DFT results

cubic HfB$_{12}$ (Fm-3m); RPBE//rev-vdW-DF2 (remark: not checked against measurements); enthalpy of formation -0.2 eV/atom
the aqueous equilibrium [WO2(OH)2(H2O)2] + C2H4O2 ⇌ [WO2(C2H4O2)(OH)2(H2O)] + H2O, ligand, in any protonation state: acetate; ωB97M-V/C-PCM//B3LYP-D4 with no outer waters (remark: not checked against measurements, and ωB97M-V/SMD's mean absolute error on binding constants is 8.1 log units); decimal logarithm of the equilibrium constant K at 25 °C 1.2
bond scission of adsorbed Al(CH$_3$)F$_2$ that gives Al(CH$_3$)F* and F* on molybdenum (111); r2SCAN+rVV10//rev-vdW-DF2 (remark: this method puts whole depositions too far uphill); surface reaction energy ΔE, each adsorbate in its own cell 0.72 eV
a single Mo adatom on Zn(0001); r2SCAN+rVV10 (remark: functionals disagree on its spin); nearest-neighbour distance to Zn at the preferred adsorption site 2.38 angstrom; height h at the preferred adsorption site, above the top atom of the clean surface 1.56 angstrom; Bader charge q in the most favorable site 0.19 e; adatom spin moment magnitude (Hirshfeld) at the preferred adsorption site 2.25 Bohr magnetons
fragmentation of surface-bound Si$_3$H$_8$ into surface-bound SiH$_3$SiH$_2$ and SiH$_3$ on the Si-terminated (021) plane of C49-type TiSi$_2$ (a shortest, b longest); rev-vdW-DF2 (remark: not checked against measurements; an adsorbate has partly split); surface reaction energy ΔE, each adsorbate in its own cell -1.17 eV
a-Al$_2$O$_3$ (7.2 OH/nm²), reaction O-H* + AlMe2(OiPr) → O-AlMe2* + iPrOH (AlMe2(OiPr) = isopropoxodimethylaluminium) at a full inhibitor layer of aniline (bound by aniline + OH* → C6H6N* + H2O; 4.5 per nm²), less one molecule per cell,, cell footprint 1.11 nm², gas pressure set to 10 Pa; transition-state theory on rev-vdW-DF2//r2SCAN+rVV10 (remark: not checked against measurements; an unconfirmed saddle; one patch of a glass that a learned potential made; the slab has a lower form; with estimated vibrations); log10(k/s⁻¹) from the adsorbed state at 250 °C 5.0
transition state for the gas-phase silylation reaction MoO$_2$Br$_2$ + Si$_2$H$_6$ → MoO$_2$(SiH$_3$)Br + SiH$_3$Br, on the singlet potential energy surface; ωB97X-D3(BJ); forming Si–Br bond length 2.59 angstrom; Mayer bond order of the incipient Si···Br bond 0.60
wurtzite BeO, Li dopant on a Be site; DD-RSH-CAM (remark: a lower state may be missing; the host's gap may be too wide; this method missed its lab check); (1+/0) defect level above the top of the valence band 1.71 eV; (1+/0) defect level below the bottom of the conduction band 9.96 eV; (0/1−) defect level above the top of the valence band 2.35 eV; (0/1−) defect level below the bottom of the conduction band 9.32 eV
gas-phase dissociative ionization e⁻ + AlMe2(OSiH3) → AlMe2 + SiH3O⁺ (rearranged) + 2 e⁻; ωB97M-V//ωB97X-D3(BJ) (remark: not checked against measurements); thermodynamic energy threshold E$_{thr}$ at 0 K 12.08 eV
reaction Ta(HBr)N* → TaN* + HBr* on N-terminated ε-TaN(10-11); rev-vdW-DF2 (remark: this method missed its lab check; further bonds break past the saddle); activation barrier relative to the adsorbed reactant 0.80 eV
EtOH/Ti(0001) (clean surface), molecular adsorbate, areal density 0.84 nm⁻²; r2SCAN+rVV10 (remark: the slab's magnetism is unchecked; the slab's magnetism is probably much exaggerated; at best metastable, as a reacted form is lower in r2SCAN+rVV10); shortest adsorbate–surface O–Ti distance 2.30 angstrom; largest Δd(C-O) on adsorption 0.052 angstrom; largest Δd(O-H) on adsorption 0.016 angstrom
gaseous AlMe(OH)2⁻, doublet, anion of: dihydroxo(methyl)aluminium; ωB97X-D3(BJ) (remark: the ion is at best metastable); q$_{Hirshfeld}$(Al) 0.08 e; Hirshfeld (stockholder) charge of the coordinated methyl group -0.34 e; minimum q$_{Hirshfeld}$ among the OH ligands -0.38 e; maximum Hirshfeld charge among the hydroxo ligands -0.35 e; net Hirshfeld spin population at the Al site 0.75; Hirshfeld spin on the Me ligand 0.10
the reaction Si(CH3)2(OH)* → Si(CH3)2* + OH* on Ru(0001); RPBE//rev-vdW-DF2 (remark: not checked against measurements); surface reaction energy ΔE, each adsorbate in its own cell 0.43 eV
polar orthorhombic (Pca21) Hf0.25Zr0.75O2 with Sc on 6.25% of the cation sites and compensating vacancies on 1.56% of the O sites, stress-free, one quasi-random Zr23Hf7Sc2O63 cell, single domain, axis 1 the long one and 3 along the polarization as counted from fluorite; HSE (remark: not checked against measurements); stiffness matrix element C44 85 GPa; stiffness matrix element C55 77 GPa; stiffness matrix element C66 114 GPa
a-TiO$_2$ (4.1 OH/nm²), reaction MoCl5 → MoCl4* + Cl* at a full inhibitor layer of butylphosphonic acid (bound by BuPO3H2 + OH* → PC4H10O3* + H2O; 3.4 per nm²), cell footprint 1.46 nm², gas pressure set to 10 Pa; transition-state theory on rev-vdW-DF2//r2SCAN+rVV10 (remark: not checked against measurements; a higher saddle may lie on the way; an unconfirmed saddle; one patch of a glass that a learned potential made; with estimated vibrations); log10(k/s⁻¹) from the adsorbed state at 400 °C 0.0
the gas-phase dissociation SiCl2(NHMe2)⁺ → SiCl(NHMe2) + Cl⁺; ωB97M-V//ωB97X-D3(BJ) (remark: not checked against measurements); fragmentation energy at 0 K 9.99 eV